DFT results

## W2FeB2 [Immm]
r²SCAN results
remark: the magnetic order is undecided
largest atomic moment: 1.61 μB
magnetisation: 0.00 T
size of the spin polarisation at Fermi level: 0.0 %
lead of parallel spins over the best other order: -2 meV per magnetic atom

## GaMoCo2 [Fm-3m]
r²SCAN results
volume: 12.6 Å³ per atom